Simulation summary

formula; space group; case; theory; remark; result
AlVO(BO3); Pnma; -; r2SCAN+U; -; "maximum local magnetic moment 2.18 Bohr magnetons; μ_0M 0.00 T; magnetic energy difference ΔE = E_other − E_FM (lowest-energy other order) -102 meV per magnetic atom"
tetragonal LaMn2SnBi5; P4/nmm; -; r2SCAN+rVV10; -; formation energy per atom -0.24 eV/atom
orthorhombic Mg2TaO4; Imm2; -; DFT-r2SCAN; -; atomic volume 11.3 Å³/atom
orthorhombic FeCo2Sn3; Cmmm; -; DFT-r2SCAN; -; bulk modulus K 118 GPa
orthorhombic Ba3BiSnO4; Pmmn; -; DFT-r2SCAN; -; net magnetic moment μ 0.00 μB/atom
rhombohedral Fe2MoO6; R3m; -; LDA+U, by the generalised Bloch theorem; -; real-space period of the spiral magnetic order using the generalised Bloch theorem 10 Å
cubic Ni2WAl; Pm-3m; -; DFT-r2SCAN; the magnetic order is undecided; net magnetic moment μ 0.10 μB/atom
monoclinic Cs2BaTiSe5; P2_1; gap: HSE06, wavelength: 589, thickness: 500; r2SCAN with independent particles and HSE06's gap, where absorption reaches 1 per μm; 0.33 eV above the gap; threshold energy hν for an absorption coefficient of 1 per micron 1.60 eV